DFT results

Within PET-MAD-S 1.6+D3(BJ) (machine-learned potential), Al3GaIn2N6 [Cm] (under uniaxial strain of -1.2% in the [100] direction) is found to have an energy relative to the unstrained cell of 1.310 meV/atom and a uniaxial stress, positive in tension of -2.957 GPa.
Mo2TiZrSi4 [Pmm2] (under uniaxial strain of +1% in the [001] direction) was studied in r2SCAN, where its lattice constant a equals 3.043 Å, its lattice constant b equals 7.816 Å, its lattice constant c equals 5.331 Å, its density equals 5.808 g/cm³, its mean distance to the nearest neighbour equals 2.569 Å and its shortest distance from Mo to its first shell of neighbours equals 2.496 Å.
Within LDA, Mo2SeTe3 [P-6m2] (ordered P3m1 structure with 15% unlike-atom pairs) is found to have a shear modulus (Hill average) of 34.20 GPa, a Young's modulus (Hill average) of 82.49 GPa, a highest zone-centre vibration of the computed cell of 333.6 cm⁻¹ and a Poisson's ratio (Hill average) of 0.206.
Sn4Pt [Ccce] was studied in rVV10 (remark: doubtful: it includes the strain energy of another functional's geometry), where its formation energy equals -0.2 eV per atom.
Within r2SCAN, Al2LuScO6 [P2_1/c] (under 3 GPa) is found to have a volume of 11 Å³ per atom.
MoVTi2N2 [Imm2] was studied in LDA, where its volume equals 11 Å³ per atom.
Within PBE, AlScLa2O6 [P4/mmm] is found to have a volume of 12 Å³ per atom.
Zr6AlSiC4 [P-6m2] was studied in PET-MAD-S 1.6 (machine-learned potential), where its elastic constant C44 equals 110.2 GPa, its Poisson's ratio (Hill average) equals 0.227, its longitudinal speed of sound in a polycrystal equals 7.006 km/s, its transverse speed of sound in a polycrystal equals 4.163 km/s and its elastic Debye temperature equals 548.6 K.